According to PBEsol + Landauer transport, the fcc Cu Σ7(321)[-111] symmetric tilt GB with H solute (interstitial impurity, 1.05 impurity atoms per nm²) (remark: the same calculation in r2SCAN missed its lab check on pure metals' clean boundaries; may not be converged) has an added area-specific resistance vs. the undoped boundary of 0.022 fΩ m², an areal resistance of 0.177 fΩ m², a mean electron reflectivity of 16.8 % and an areal Landauer conductance of 0.9527 ×10¹⁵ S/m².